formula; system; method; remark; result
gas-phase reaction Te(CF3)2 → Te(CF3) + CF3; -; a collision-limit estimate on ωB97M-V//PBE0-D3(BJ); "not checked against measurements; spin-orbit coupling is treated only roughly"; "upper-limit estimate of log10(k∞ / s⁻¹) at T = 200 °C -4.1; upper-limit estimate of log10(k∞ / s⁻¹) at T = 300 °C 0.0; upper-limit estimate of log10(k∞ / s⁻¹) at T = 400 °C 2.9"
the gas-phase reaction Rh(hfac)(chd) → Rh(hfac) + chd; chd: 1,3-cyclohexadiene, hfac: hexafluoroacetylacetonato; a collision-limit estimate on PBE0-D3(BJ); "not checked against measurements; a ground state's spin is unsure"; "upper-limit estimate of log10(k∞ / s⁻¹) at T = 200 °C -13.5; upper-limit estimate of log10(k∞ / s⁻¹) at T = 300 °C -7.5; upper-limit estimate of log10(k∞ / s⁻¹) at T = 400 °C -3.2"
gas-phase reaction NbCl4(NiPr2) → NbCl4 + NiPr2; -; a collision-limit estimate on r2SCAN-D4//PBE0-D3(BJ); not checked against measurements; "upper-limit estimate of log10(k∞ / s⁻¹) at T = 200 °C -5.9; upper-limit estimate of log10(k∞ / s⁻¹) at T = 300 °C -1.3; upper-limit estimate of log10(k∞ / s⁻¹) at T = 400 °C 1.9"
gas-phase reaction Si(NMe2)3(SH) → Si(NMe2)3 + SH; -; a collision-limit estimate on ωB97M-V//PBE0-D3(BJ); not checked against measurements; "upper-limit estimate of log10(k∞ / s⁻¹) at T = 200 °C -26.3; upper-limit estimate of log10(k∞ / s⁻¹) at T = 300 °C -18.5; upper-limit estimate of log10(k∞ / s⁻¹) at T = 400 °C -13.1"
gas-phase reaction AlBr3(CO) → AlBr3 + CO; -; a collision-limit estimate on ωB97M(2)//PBE0-D3(BJ); "not checked against measurements; at the collision or kT/h limit"; "upper-limit estimate of log10(k∞ / s⁻¹) at T = 300 °C 13.1; upper-limit estimate of log10(k∞ / s⁻¹) at T = 400 °C 13.1"
gas-phase reaction InCl(OH)2 → In(OH)2 + Cl; -; a collision-limit estimate on PBE0-D3(BJ); not checked against measurements; "upper-limit estimate of log10(k∞ / s⁻¹) at T = 200 °C -23.2; upper-limit estimate of log10(k∞ / s⁻¹) at T = 300 °C -16.2; upper-limit estimate of log10(k∞ / s⁻¹) at T = 400 °C -11.3"
gas-phase reaction CoCl2(SMe2) → CoCl2 + Me2S; -; a collision-limit estimate on CCSD(T)//PBE0-D3(BJ); not checked against measurements; "upper-limit estimate of log10(k∞ / s⁻¹) at T = 200 °C 6.3; upper-limit estimate of log10(k∞ / s⁻¹) at T = 300 °C 8.1; upper-limit estimate of log10(k∞ / s⁻¹) at T = 400 °C 9.4"
gas-phase reaction Ir(Me-amd)(cod) → Ir(Me-amd) + cod; Me-amd: N,N'-dimethylacetamidinato, cod: 1,5-cyclooctadiene; a collision-limit estimate on CCSD(T)//PBE0-D3(BJ); not checked against measurements; "upper-limit estimate of log10(k∞ / s⁻¹) at T = 200 °C -32.7; upper-limit estimate of log10(k∞ / s⁻¹) at T = 300 °C -23.3; upper-limit estimate of log10(k∞ / s⁻¹) at T = 400 °C -16.7"
the gas-phase reaction In(NH2)2(NMe2) → In(NH2)2 + NMe2; -; a collision-limit estimate on r2SCAN-D4//PBE0-D3(BJ); not checked against measurements; "upper-limit estimate of log10(k∞ / s⁻¹) at T = 200 °C -3.3; upper-limit estimate of log10(k∞ / s⁻¹) at T = 300 °C 0.7; upper-limit estimate of log10(k∞ / s⁻¹) at T = 400 °C 3.4"
gas-phase reaction SbMe2 → SbMe + Me; -; a collision-limit estimate on PBE0-D3(BJ); not checked against measurements; "upper-limit estimate of log10(k∞ / s⁻¹) at T = 200 °C -7.3; upper-limit estimate of log10(k∞ / s⁻¹) at T = 300 °C -3.0; upper-limit estimate of log10(k∞ / s⁻¹) at T = 400 °C 0.0"
gas-phase reaction SiI2 → SiI + I; -; a collision-limit estimate on ωB97M-V//PBE0-D3(BJ); not checked against measurements; "upper-limit estimate of log10(k∞ / s⁻¹) at T = 200 °C -13.6; upper-limit estimate of log10(k∞ / s⁻¹) at T = 300 °C -8.5; upper-limit estimate of log10(k∞ / s⁻¹) at T = 400 °C -4.9"
gas-phase reaction InMe2(NCO) → InMe2 + NCO; -; a collision-limit estimate on PBE0-D3(BJ); not checked against measurements; "upper-limit estimate of log10(k∞ / s⁻¹) at T = 200 °C -25.7; upper-limit estimate of log10(k∞ / s⁻¹) at T = 300 °C -17.9; upper-limit estimate of log10(k∞ / s⁻¹) at T = 400 °C -12.5"
the gas-phase reaction GaCl2(dmp) → GaCl2 + dmp; dmp: 3-dimethylaminopropyl; a collision-limit estimate on r2SCAN-D4//PBE0-D3(BJ); not checked against measurements; "upper-limit estimate of log10(k∞ / s⁻¹) at T = 200 °C -20.7; upper-limit estimate of log10(k∞ / s⁻¹) at T = 300 °C -13.4; upper-limit estimate of log10(k∞ / s⁻¹) at T = 400 °C -8.3"
gas-phase reaction Zr(NH2)3(NMe2) → Zr(NH2)2(NMe2) + NH2; -; a collision-limit estimate on CCSD(T)//PBE0-D3(BJ); not checked against measurements; "upper-limit estimate of log10(k∞ / s⁻¹) at T = 200 °C -27.4; upper-limit estimate of log10(k∞ / s⁻¹) at T = 300 °C -19.5; upper-limit estimate of log10(k∞ / s⁻¹) at T = 400 °C -14.0"
gas-phase reaction SnCl3(SH) → SnCl3 + SH; -; a collision-limit estimate on ωB97M-V//PBE0-D3(BJ); not checked against measurements; "upper-limit estimate of log10(k∞ / s⁻¹) at T = 200 °C -13.6; upper-limit estimate of log10(k∞ / s⁻¹) at T = 300 °C -8.2; upper-limit estimate of log10(k∞ / s⁻¹) at T = 400 °C -4.4"
gas-phase reaction [La(SH)3]2 → 2 La(SH)3; -; a collision-limit estimate on r2SCAN-D4//PBE0-D3(BJ); not checked against measurements; "upper-limit estimate of log10(k∞ / s⁻¹) at T = 200 °C -8.2; upper-limit estimate of log10(k∞ / s⁻¹) at T = 300 °C -3.3; upper-limit estimate of log10(k∞ / s⁻¹) at T = 400 °C 0.2"
the gas-phase reaction [AlCl2(OEt)]2 → 2 AlCl2(OEt); -; a collision-limit estimate on ωB97M-V//PBE0-D3(BJ); not checked against measurements; "upper-limit estimate of log10(k∞ / s⁻¹) at T = 200 °C -11.5; upper-limit estimate of log10(k∞ / s⁻¹) at T = 300 °C -5.8; upper-limit estimate of log10(k∞ / s⁻¹) at T = 400 °C -1.8"
gas-phase reaction Ta(OMe)5 → Ta(OMe)4 + OMe; -; a collision-limit estimate on ωB97M-V//PBE0-D3(BJ); not checked against measurements; "upper-limit estimate of log10(k∞ / s⁻¹) at T = 200 °C -26.8; upper-limit estimate of log10(k∞ / s⁻¹) at T = 300 °C -18.8; upper-limit estimate of log10(k∞ / s⁻¹) at T = 400 °C -13.2"
gas-phase reaction SiH2(NHMe2) → SiH2 + HNMe2; -; a collision-limit estimate on ωB97M-V//PBE0-D3(BJ); not checked against measurements; "upper-limit estimate of log10(k∞ / s⁻¹) at T = 200 °C 2.7; upper-limit estimate of log10(k∞ / s⁻¹) at T = 300 °C 5.3; upper-limit estimate of log10(k∞ / s⁻¹) at T = 400 °C 7.2"
the gas-phase reaction InMe2(OH) → InMe2 + OH; -; a collision-limit estimate on r2SCAN-D4//PBE0-D3(BJ); not checked against measurements; "upper-limit estimate of log10(k∞ / s⁻¹) at T = 200 °C -23.8; upper-limit estimate of log10(k∞ / s⁻¹) at T = 300 °C -16.5; upper-limit estimate of log10(k∞ / s⁻¹) at T = 400 °C -11.4"
gas-phase reaction Hf(NMe2)3(OMe) → Hf(NMe2)3 + OMe; -; a collision-limit estimate on ωB97M-V//PBE0-D3(BJ); not checked against measurements; "upper-limit estimate of log10(k∞ / s⁻¹) at T = 200 °C -37.2; upper-limit estimate of log10(k∞ / s⁻¹) at T = 300 °C -27.4; upper-limit estimate of log10(k∞ / s⁻¹) at T = 400 °C -20.6"
gas-phase reaction Cu(acac)(OH2) → Cu(acac) + H2O; acac: acetylacetonato; a collision-limit estimate on CCSD(T)//PBE0-D3(BJ); not checked against measurements; "upper-limit estimate of log10(k∞ / s⁻¹) at T = 200 °C 8.9; upper-limit estimate of log10(k∞ / s⁻¹) at T = 300 °C 10.2; upper-limit estimate of log10(k∞ / s⁻¹) at T = 400 °C 11.1"
the gas-phase reaction Hf(NMe2)3(NEt2) → Hf(NMe2)3 + NEt2; -; a collision-limit estimate on r2SCAN-D4//PBE0-D3(BJ); not checked against measurements; "upper-limit estimate of log10(k∞ / s⁻¹) at T = 200 °C -19.9; upper-limit estimate of log10(k∞ / s⁻¹) at T = 300 °C -12.9; upper-limit estimate of log10(k∞ / s⁻¹) at T = 400 °C -8.1"
gas-phase reaction SnMe3(hmds) → SnMe3 + hmds; hmds: bis(trimethylsilyl)amido; a collision-limit estimate on ωB97M-V//PBE0-D3(BJ); not checked against measurements; "upper-limit estimate of log10(k∞ / s⁻¹) at T = 200 °C -17.6; upper-limit estimate of log10(k∞ / s⁻¹) at T = 300 °C -10.9; upper-limit estimate of log10(k∞ / s⁻¹) at T = 400 °C -6.2"